Calculated properties

At the r2SCAN level, O at an interstitial site in a-In2O3 (in the -1 charge state, where oxygen bonds to indium atoms at 2.16, 2.29 and 2.32 Å) (remark: a learned potential made the glass) shows a Bader charge of that O of -0.97 e. According to r2SCAN, interstitial O in amorphous In-Ga-Zn oxide (In:Ga:Zn = 1:2:1) (charge -1, with O bonded to Ga at 1.91 Å, Ga at 1.91 Å, Ga at 2.05 Å) (remark: a learned potential made the glass) has a Bader charge of that O of -1.13 e. At the r2SCAN level, O interstitial in 4:1:1 (In:Ga:Zn) amorphous In-Ga-Zn oxide (charge -1, with O bonded to Ga at 1.92 Å, Zn at 2.03 Å, In at 2.14 Å) (remark: a learned potential made the glass) shows a Bader charge of that O of -1.09 e. At the r2SCAN level, O at an interstitial site in a-InGaZnO4 (charge -1, with O bonded to Ga at 1.89 Å, Zn at 2.09 Å, In at 2.19 Å) (remark: a learned potential made the glass; a lower form of another sort isn't counted) shows a Bader charge of that O of -1.01 e. According to r2SCAN, interstitial O in amorphous Ga-Zn oxide (Ga:Zn = 1:2) (charge -1, with O bonded to Zn at 1.87 Å, Zn at 2.01 Å, Zn at 2.05 Å) (remark: a learned potential made the glass) has a Bader charge of that O of -0.88 e. At the r2SCAN level, O interstitial in 4:2:3 (In:Ga:Zn) amorphous In-Ga-Zn oxide (charge -1, with O bonded to Ga at 1.84 Å, Zn at 1.95 Å, In at 2.15 Å) (remark: a learned potential made the glass) shows a Bader charge of that O of -1.10 e. At the r2SCAN level, O interstitial in amorphous In-Ga-O (In:Ga = 1:1) (charge -1, with O bonded to In at 2.34 Å, In at 2.44 Å) (remark: a learned potential made the glass) shows a Bader charge of that O of -0.81 e. At the r2SCAN level, O interstitial in amorphous Ga-Zn-O (Ga:Zn = 5:1) (in the -1 charge state, where oxygen bonds to gallium atoms at 1.90, 1.97 and 1.98 Å) (remark: a learned potential made the glass) shows a Bader charge of that O of -1.09 e.